## Y5CS5 (space group C2/m)
r2SCAN results
calculated E_gap: 0.0 eV

## Au5Zn3 (space group Cmmm, #65)
r2SCAN results
average Au Bader charge: -0.39 e
average Zn Bader charge: 0.66 e

## In2WO6 (space group P2_12_12_1, #19)
r2SCAN shifted to the HSE06 gap results
optical absorption edge at 1 μm⁻¹ (direct transitions only): 4.37 eV
calculated blueshift of the absorption onset from the bandgap: 0.16 eV
optical absorption edge at 10 μm⁻¹ (direct transitions only): 4.60 eV
α_direct at λ = 589 nm: 0.00 per μm
maximum theoretical PV efficiency for a 0.5-micrometer-thick absorber (direct absorption only): 0.0 %

## C12H18Cl4N2 (space group P-1, #2)
HSE06 results
calculated direct gap Eg^dir: 4.92 eV
calculated Eg^SOC: 4.92 eV

## Mg2Au3Ga (space group P-3m1)
r2SCAN results
ε2 at 0.5 eV excluding the intraband (Drude) term: 105
ε2 at 0.75 eV excluding the intraband (Drude) term: 70
ε2 at 1 eV excluding the intraband (Drude) term: 45
ε2 at 1.25 eV excluding the intraband (Drude) term: 32
ε2 at 1.5 eV excluding the intraband (Drude) term: 34
ε2 at 2 eV excluding the intraband (Drude) term: 24

## inverse weberite ZnFeF5·2H2O
r2SCAN+U results
second-order elastic constant C11: 150 GPa
second-order elastic constant C12: 52.4 GPa
second-order elastic constant C13: 40.6 GPa
second-order elastic constant C22: 100 GPa
second-order elastic constant C23: 40.5 GPa
second-order elastic constant C33: 74.4 GPa

## K3Tl5Br8 (space group R-3m, #166)
r2SCAN shifted to the HSE06 gap with spin–orbit coupling results
calculated blueshift of the absorption onset from the bandgap: 0.12 eV
optical absorption edge at 10 μm⁻¹ (direct transitions only): 3.98 eV
α_direct at λ = 589 nm: 0.00 per μm
maximum theoretical PV efficiency for a 0.5-micrometer-thick absorber (direct absorption only): 6.5 %

## CaScAg4 (space group Cmmm, #65)
r2SCAN results
shortest Ag–Ag bond length: 2.91 Å
closest Sc–Ag contact distance: 2.97 Å
closest Ca–Ag contact distance: 2.98 Å

## La2GeTe (space group R3m)
r2SCAN+rVV10 results
enthalpy of formation: -1.4 eV/atom

## CoPd4Cu (space group P4/mmm, #123)
r2SCAN results
real part of the relative permittivity at 633 nm: -15
imaginary permittivity ε″ at 633 nm: 19

## Sr2Pt6SiSb (space group C2/m)
r2SCAN results
closest Pt–Si contact distance: 2.41 Å
closest Pt–Sb contact distance: 2.64 Å
closest Sr–Pt contact distance: 3.14 Å

## NbFe6Al5 (space group Immm, #71)
r2SCAN results
second-order elastic constant C11: 242 GPa
second-order elastic constant C12: 65.7 GPa
second-order elastic constant C13: -0.5 GPa
second-order elastic constant C22: 214 GPa
second-order elastic constant C23: 85.7 GPa
second-order elastic constant C33: 239 GPa